First-principles data

A surface Ti atom (bonded to 5 N, and to C of the adsorbate; 0.1 Å below the adsorbate-free surface's top heavy atom; one of 2 alike) beside intact adsorbed BMe3 on bare TiN(100) (coverage 0.86 per nm²) was studied in RPBE ΔSCF on r2SCAN+rVV10 geometries (remark: its lab check passed, but had no case like this), where its Ti 2p3/2 chemical shift referenced to the substrate's own Ti 2p3/2 line equals 0.04 eV.